First-principles data

PBEsol predicts that the band of the wag of CH2 bonded to two C (mixed with the twist of CH2 bonded to two C; C-C stretch of CH2 bonded to two C; the lower in wavenumber of 2 such; one mode per cell) at the reacting site after the step Ru(chd)(CO)3 → Ru(chd)(CO)2* + CO (chd = 1,3-cyclohexadiene) on α-cristobalite SiO2(101) slab bearing 4.9 single silanols (≡Si-OH) per square nanometer of surface (1.6 nm² cell) (remark: not checked against measurements; the product may have lower forms) has an infrared intensity (per cell, field normal to the surface) of 0.9 km/mol.

r2SCAN gives an O atom (bonded to 1 In and 2 Ga; 1.90 Å from the defect) at an O vacancy holding two H (charge +2; as one H on metal and a hydroxyl; the missing O was bonded to 2 In and 2 Ga; nearest metals Ga at 1.7 Å, In at 2.3 Å, In at 2.4 Å, Ga at 2.6 Å and In at 3.5 Å) in amorphous mixed oxide of indium, gallium and zinc in the atomic proportions 3:2:1 (remark: such values missed their lab check; a learned potential made the glass) a quadrupole coupling C_Q of ¹⁷O of 4.50 MHz and a field-gradient asymmetry η of 0.27.